Computed values

According to HSE06 hybrid DFT, LiNaAlGaS4 (space group I-4) has a calculated band gap E_g of 4.4 eV.